Simulation summary

Compound; Space group; System; Theory; Remark; Result; lab value
rock-salt HfN; -; -; rVV10; -; "density of electronic states g(E) within roughly 0.2 eV on either side of the Fermi level 0.321 states/eV per atom; average Fermi velocity 10.40 10⁵ m/s"; -
Ir; Fd-3m; -; PW91; -; density of electronic states g(E) within roughly 0.2 eV on either side of the Fermi level 1.787 states/eV per atom; -
CsCl-type TiRu; -; -; revPBE; -; "density of electronic states g(E) within roughly 0.2 eV on either side of the Fermi level 0.255 states/eV per atom; average Fermi velocity 6.908 10⁵ m/s; Voigt–Reuss–Hill shear modulus 108.1 GPa; Young's modulus (Voigt–Reuss–Hill average) 276.4 GPa; c11 404.7 GPa; c12 110.1 GPa"; -
B1 LuS; -; -; AM05+SOC; -; "density of electronic states g(E) within roughly 0.2 eV on either side of the Fermi level 0.400 states/eV per atom; average Fermi velocity 9.464 10⁵ m/s"; -
ScRuGe; P-62m; -; LDA; -; density of electronic states g(E) within roughly 0.2 eV on either side of the Fermi level 0.305 states/eV per atom; -
tetragonal TiCoAgAl; #99; biaxial ε_∥ = -3.6%, (001) plane; PBE; -; "density of electronic states g(E) within roughly 0.2 eV on either side of the Fermi level 0.869 states/eV per atom; average Fermi velocity 2.561 10⁵ m/s; energy difference ΔE with respect to the unstrained lattice 14.74 meV/atom; direction-averaged in-plane stress σ_ip (positive for tension) -4.927 GPa"; -
CaF2-type PtGa2; -; biaxial ε_∥ = +0.8%, (001) plane; LDA; -; "density of electronic states g(E) within roughly 0.2 eV on either side of the Fermi level 0.380 states/eV per atom; average Fermi velocity 10.56 10⁵ m/s; energy difference ΔE with respect to the unstrained lattice 0.517 meV/atom; direction-averaged in-plane stress σ_ip (positive for tension) 0.761 GPa"; -
orthorhombic Fe2CoPt; #47; fixed Fe2CoNi cell; PBE; -; "density of electronic states g(E) within roughly 0.2 eV on either side of the Fermi level 1.407 states/eV per atom; average Fermi velocity 2.433 10⁵ m/s; degree of spin polarisation around E_F 41.02 %; maximum site-projected spin moment 2.034 μB"; -
cubic SrNbO3; #221; P = 20 GPa; LDA; -; density of electronic states g(E) within roughly 0.2 eV on either side of the Fermi level 0.211 states/eV per atom; -
ZnSnS2; P4/nmm; at 2 GPa; r2SCAN+rVV10; -; density of electronic states g(E) within roughly 0.2 eV on either side of the Fermi level 0.163 states/eV per atom; -
tetragonal CuInO2; #99; P = 8 GPa; LAK; -; "density of electronic states g(E) within roughly 0.2 eV on either side of the Fermi level 0.261 states/eV per atom; average Fermi velocity 6.239 10⁵ m/s"; -
HfZrN2; C2/m; -; r2SCAN; -; density of electronic states g(E) within roughly 0.2 eV on either side of the Fermi level 0.305 states/eV per atom; -
orthorhombic TaMo; #65; -; WC; -; "density of electronic states g(E) within roughly 0.2 eV on either side of the Fermi level 0.658 states/eV per atom; average Fermi velocity 7.057 10⁵ m/s"; -
hexagonal ZrMoTe4; #187; biaxial ε_∥ = +1.5%, (0001) plane; LDA; -; "density of electronic states g(E) within roughly 0.2 eV on either side of the Fermi level 0.304 states/eV per atom; energy difference ΔE with respect to the unstrained lattice 3.844 meV/atom; direction-averaged in-plane stress σ_ip (positive for tension) 1.613 GPa"; -
Al; Fm-3m; -; revPBE; -; "density of electronic states g(E) within roughly 0.2 eV on either side of the Fermi level 0.413 states/eV per atom; average Fermi velocity 14.16 10⁵ m/s"; -
orthorhombic MnFe2Pt; #25; biaxial ε_∥ = +2%, (100) plane; PBE; -; "density of electronic states g(E) within roughly 0.2 eV on either side of the Fermi level 0.771 states/eV per atom; degree of spin polarisation around E_F -20.79 %; maximum site-projected spin moment 3.379 μB"; -
tetragonal TaW2; #139; -; PBE; -; "density of electronic states g(E) within roughly 0.2 eV on either side of the Fermi level 0.389 states/eV per atom; average Fermi velocity 7.601 10⁵ m/s; Voigt–Reuss–Hill shear modulus 119.4 GPa; Young's modulus (Voigt–Reuss–Hill average) 311.6 GPa; c11 446.9 GPa; c12 178.2 GPa"; -
YbSi; Cmcm; -0.8% uniaxial strain along [100]; WC; doubtful: the average over energy may be far from the value at the Fermi level itself, and can even change the other way; density of electronic states g(E) within roughly 0.2 eV on either side of the Fermi level 2.840 states/eV per atom; -
orthorhombic ordered Hf0.5Ti0.5Ge; #38; +4.5% shear deformation between [001] and [100]; rev-vdW-DF2; -; "density of electronic states g(E) within roughly 0.2 eV on either side of the Fermi level 0.487 states/eV per atom; average Fermi velocity 3.979 10⁵ m/s; energy difference ΔE with respect to the unstrained lattice 1.313 meV/atom; tangential stress 0.413 GPa"; -
orthorhombic ordered Ta0.5Nb0.5WCN; #25; -; r2SCAN; -; density of electronic states g(E) within roughly 0.2 eV on either side of the Fermi level 0.114 states/eV per atom; -
hexagonal MnPtP; #189; -; PBE; -; "density of electronic states g(E) within roughly 0.2 eV on either side of the Fermi level 0.660 states/eV per atom; degree of spin polarisation around E_F -9.84 %; maximum site-projected spin moment 3.249 μB"; -
rock-salt LuN; -; -; MS2; -; density of electronic states g(E) within roughly 0.2 eV on either side of the Fermi level 0.028 states/eV per atom; -
trigonal ZrMoCN; #156; -; r2SCAN; -; "density of electronic states g(E) within roughly 0.2 eV on either side of the Fermi level 0.718 states/eV per atom; average Fermi velocity 2.976 10⁵ m/s"; -
CuAu-type NbIr; -; -; r2SCAN; -; "density of electronic states g(E) within roughly 0.2 eV on either side of the Fermi level 0.777 states/eV per atom; average Fermi velocity 6.417 10⁵ m/s"; -
cubic NaSn3; #221; +2.4% [001] uniaxial strain, lateral dimensions fixed; LDA; -; "density of electronic states g(E) within roughly 0.2 eV on either side of the Fermi level 0.418 states/eV per atom; energy difference ΔE with respect to the unstrained lattice 2.704 meV/atom; stress along the uniaxial loading direction (positive for tension) 1.307 GPa"; -
monoclinic ZrSnSe4; #10; -; rev-vdW-DF2; -; density of electronic states g(E) within roughly 0.2 eV on either side of the Fermi level 0.267 states/eV per atom; -
orthorhombic PdNiSi2; #31; biaxial ε_∥ = +0.5%, (100) plane; PW91; -; density of electronic states g(E) within roughly 0.2 eV on either side of the Fermi level 0.274 states/eV per atom; -
tetragonal SbAlP2; #115; fixed GaAlP2 cell; PBE; -; "density of electronic states g(E) within roughly 0.2 eV on either side of the Fermi level 0.464 states/eV per atom; average Fermi velocity 5.603 10⁵ m/s"; -
orthorhombic ZrTi2Cd2Sn2; #69; -; LDA; -; density of electronic states g(E) within roughly 0.2 eV on either side of the Fermi level 0.742 states/eV per atom; -
cubic NbFeCoSi; #216; -; PBE; -; "density of electronic states g(E) within roughly 0.2 eV on either side of the Fermi level 0.305 states/eV per atom; average Fermi velocity 2.634 10⁵ m/s; degree of spin polarisation around E_F 87.28 %; maximum site-projected spin moment 1.122 μB"; -
rhombohedral NiFe; #166; -; SCAN; -; "density of electronic states g(E) within roughly 0.2 eV on either side of the Fermi level 0.847 states/eV per atom; average Fermi velocity 3.844 10⁵ m/s; degree of spin polarisation around E_F -68.34 %; maximum site-projected spin moment 2.800 μB"; Fe0.5Ni0.5 (alloy, Fm-3m): ordered moment = 2.54 μB (single crystal, for Fe, 300 K, disordered, neutron scattering)
hexagonal Sc2MnSiN4; #187; -; LDA; -; "density of electronic states g(E) within roughly 0.2 eV on either side of the Fermi level 0.203 states/eV per atom; degree of spin polarisation around E_F -39.41 %; maximum site-projected spin moment 4.095 μB"; -